Simulation summary

Compound, Space group, Functional, Result
Ba2 Ca2 Cu2 Ga2 O6 S1 Se1, #51, HSE06+D3, computed SOC-corrected band gap 1.78 eV; ρ 5.81 g/cm³; energy relative to competing phases 71 meV per atom
Al2 Au3 Cu1, #31, DFT-LDA, ρ 13.24 g/cm³; energy relative to competing phases 6 meV per atom; density of states at the Fermi energy 0.23 per eV per atom
PbLaRhTiO6, Pc, hybrid DFT (HSE06), computed energy gap 2.69 eV
Au3 Bi1 Pd4 Pt2, #139, r²SCAN+rVV10, shear modulus 36 GPa; E-modulus 100 GPa
Ba1 Hf1 P1 Sb1, #129, r²SCAN+rVV10, volume per atom 30.8 Å3/atom
CuInSiSe4, I-4, hybrid DFT (HSE06), computed direct gap E_g^dir 2.19 eV; computed SOC-corrected band gap 2.09 eV
Ba2 Ga1 O2 Pd1, #129, DFT (r2SCAN), volume per atom 20.0 Å3/atom
B2 O6 V1 Zr1, #148, DFT (r2SCAN), E_f -2.86 eV/atom